the reaction hfac* → CF3C(O)CC(CF3)O* + H* on Ru(0001), hfac: hexafluoroacetylacetonate / r2SCAN+rVV10//rev-vdW-DF2 (remark: not checked against measurements) / surface reaction energy ΔE, each adsorbate in its own cell: 0.08 eV